Calculated properties

HSE06+D3(BJ) gives interstitial oxygen near the interface between amorphous HfO2 and monolayer MoS2 (3.7 Å into the amorphous HfO2 from interface 2, bonded to 1 Hf + 1 O at charge +1, bonded to 3 Hf at charge -2) (remark: one site in one model; its depth differs with its charge; this method missed its lab check) an isotropic O-17 hyperfine coupling of the atom with the most spin (charge state +1) of -60.5 MHz.
BEEF-vdW on rev-vdW-DF2 geometries predicts that an ordered monolayer of the aminosilane C11H19NSi (O-H* + R-SiMe2(NMe2) → O-SiMe2R* + HNMe2, R = benzyl) on fully OH-capped 4H-SiC(0001) surface, one OH per topmost Si (remark: not checked against measurements; on the hexagonally stacked one of this polytype's two terraces; a small difference, which magnifies errors) has a reaction energy per added molecule (on going from 2.04 to 2.44 per nm², negative if favourable) of 1.5 eV and a reaction energy per added molecule (on going from 2.44 to 3.05 per nm², negative if favourable) of -0.6 eV.
r2SCAN meta-GGA gives an additional silver atom in the amorphous InGaZnO4 matrix (charge +1, mean over cells) (remark: not checked against measurements; a learned potential made the glass) a barrier to migrate 10 Å from its lowest site of 1.95 eV.
optB86b-vdW on r2SCAN geometries predicts that a Pt-for-Ta substitution in tetragonal Ta4N3 (I4/mmm, #139) (vacancy-ordered rock-salt structure, the lowest of the inequivalent sites) (remark: not checked against measurements) has a solution energy (against bulk Pt and bulk Ta) of 2.36 eV.
LAK on r2SCAN geometries gives an O atom (bonded to 4 In at 2.09 to 2.32 Å) in amorphous In2O3 (defect-free, quenched sample 6) (remark: such values missed their lab check; a learned potential made the glass) a quadrupole coupling C_Q of ¹⁷O of 4.76 MHz.
GGA-PBEsol predicts that the polar Pca2₁ phase of HfO2 with 3.12 cat.% Sr and 3.12 cat.% W (stress-free, one quasi-random Hf30SrWO64 cell, uniform polarization reversal with the polar and spacer layers swapping roles) (remark: not checked against measurements) has an energy of the reversed state relative to the start, with the dopants left in place of 0.9 meV per formula unit and a spontaneous polarization (half the charge switched along c) of 53.3 μC/cm².
HSE06 hybrid DFT gives Nb on Mo's site beside O on Se's site in free-standing monolayer 2H-MoSe2 (remark: such sites, shapes and spins missed their lab check) a net spin moment (charge +1) of 0.0 μB, a distance from the Nb atom to its nearest neighbour, O (charge +1) of 1.96 Å, a Bader charge of the Nb atom (charge +1) of 1.72 e, a distance from the O atom to its nearest neighbour, Nb (charge +1) of 1.96 Å, a Bader charge of the O atom (charge +1) of -1.14 e and a net spin moment (charge 0) of 1 μB.
binary-encounter-Bethe (BEB) theory on G0W0 levels//ωB97X-D3(BJ) gives gaseous SnMe3(dmp) (name: (3-dimethylaminopropyl)trimethyltin) (remark: not checked against measurements) a total electron-impact ionization cross section at 10 eV of 0.401 Å², a total electron-impact ionization cross section at 12 eV of 1.69 Å², a total electron-impact ionization cross section at 15 eV of 5.06 Å², a total electron-impact ionization cross section at 20 eV of 12.5 Å², a total electron-impact ionization cross section at 30 eV of 22.8 Å² and a total electron-impact ionization cross section at 50 eV of 30.6 Å².
HSE06-D3(BJ)//r2SCAN+rVV10 gives the reaction H2O(g) + C2H5* → OH* + C2H6(g) (exchange with a surface group; the molecule's H atom bonds to the surface group's C atom, and the rest of the molecule stays on the surface) at a surface Al atom on otherwise uncovered AlN(11-20) (a neighbouring N bears H, 1.07 nm² cell) (remark: not checked against measurements) a reaction energy (from the separated reactants to the separated products) of -1.45 eV.
r2SCAN+rVV10//rev-vdW-DF2 gives the reaction Si2H6* → 2 SiH3* on Si-terminated tetragonal MoSi2(112) precovered with 5.6 I per nm² (1.24 nm² cell) (remark: not checked against measurements; the surface itself rearranges; the search may have missed a lower arrangement of the layer) a reaction energy (each species adsorbed separately) of -0.03 eV.
rev-vdW-DF2 predicts that solid AlCe(OtBu)7 (molecular crystal, space group R3, 1 formula unit per primitive cell) (remark: this method missed its lab check on differences between like compounds; melting and decomposition are ignored; this method overstates metal-organics' vapor pressures, on average over tenfold; this functional's sublimation energies depend on the pseudopotentials) has a log10 of the vapor pressure in Pa (25 °C) of -8.2, a log10 of the vapor pressure in Pa (175 °C) of 0.7, a log10 of the vapor pressure in Pa (225 °C) of 2.4, a log10 of the vapor pressure in Pa (275 °C) of 3.8 and a sublimation temperature at a vapor pressure of 1 Torr of 490 K.
LAK on r2SCAN geometries gives an O atom (bonded to 1 Ga and 2 Zn at 1.86 to 1.95 Å) in amorphous Ga-Zn-O with Ga:Zn = 1:5 (defect-free, quenched sample 6) (remark: such values missed their lab check; a learned potential made the glass) a quadrupole coupling C_Q of ¹⁷O of 4.25 MHz.
HSE06 hybrid DFT gives an Ir-for-Ge substitution in triclinic Ge4Se3S (P-1, #2) (an ordered alloy, on the 2i site with 1 S + 2 Se neighbours at a mean 2.53 Å) (remark: a charge may not be stable) a lowest stable charge of -3 e.
r2SCAN ΔSCF on r2SCAN+rVV10 geometries predicts that a Cl atom (in CH3AlCl; bonded to Al) of reacted AlMe2Cl (split into CH3AlBrCl (with Br from the slab, with no bond to the surface) and CH3 (on Si)) on Si(100)-(2×1), with one Br on each dimer atom (coverage 0.85 per nm²) (remark: its lab check passed, but had no case like this; other products may be lower) has a core-level Cl 2p3/2 binding energy (from the vacuum level of the adsorbate-free surface, calibrated to one measured line) of 204.01 eV.
TASK on r2SCAN+rVV10 geometries predicts that 2H-MoS2:Cl (P63/mmc, [Cl] = 7.7×10²⁰ cm⁻³, 2.08% of S sites) (bulk layered crystal, periodic array of neutral dopants, at the undoped r2SCAN+rVV10 lattice, site symmetry m, no spin-orbit coupling) (remark: not checked against measurements; another form is close in energy, and other methods may prefer it; other states lie between the host-like edges) has a calculated gap between the doped cell's filled and empty bands (at the sampled k-points) of 0.228 eV.
LAK on r2SCAN geometries predicts that an In atom (bonded to 6 O at 2.08 to 2.38 Å) in amorphous In-Ga-O with In:Ga = 2:1 (defect-free, quenched sample 7) (remark: such values missed their lab check, which had only other elements; a learned potential made the glass) has a quadrupole coupling C_Q of ¹¹⁵In of 266 MHz.